DFT results

With r2SCAN, we obtain for a Zn atom (bonded to 4 O; 3.82 Å from the defect) (the lower in coupling of 2 such) at an O vacancy holding two H (charge 0; as two H on metals; the missing O was bonded to 2 In, 1 Ga and 1 Zn; nearest metals Ga at 1.7 Å, Zn at 2.0 Å, In at 2.2 Å, In at 2.6 Å and Zn at 3.3 Å) in amorphous InGaZnO4 (cooled at 3 K/ps) (remark: such values missed their lab check; a learned potential made the glass) a ⁶⁷Zn NQCC (C_Q) of -16.1 MHz and an EFG asymmetry parameter η of 0.53.